We ran DD-PBE0 on HSE06 geometries on the Nb-vacancy pair (NbHf–VO) in monoclinic HfO2 (charge -2, spin 1/2, on the O site with 4 Hf at a mean 2.20 Å, about C1 symmetry, nucleus: Hf with 6 O at 2.10 to 2.22 Å, 3.09 Å from the atom with the most spin) and found that its atomic spin population (Voronoi partitioning) is 0.007 electrons.